At the r2SCAN+U+rVV10 level, RbTlVI6 [#149] shows a barycentre of the filled part of the V 3d band referenced to the valence band edge Ev of -0.82 eV, a number of 5p electrons per iodine atom in filled states of 5.3 and a barycentre of the filled part of the I 5p band referenced to the valence band edge Ev of -1.79 eV. At the r2SCAN meta-GGA level, Ag5BiSe4 [#12] shows a barycentre of the filled part of the Se 4p band referenced to the valence band edge Ev of -3.07 eV.